Computed values

formula & symmetry & case & method & N(E) within ~0.2 eV of E$_F$ [states/eV per atom] & mean magnitude of the group velocity on the Fermi surface [10⁵ m/s] & spin polarisation near the Fermi level [%] & maximum site-projected spin moment [μB] \\
\hline
ScIrCoGe & F-43m & at 15 GPa & PBEsol & 0.356 & 3.977 & 67.89 & 0.903 \\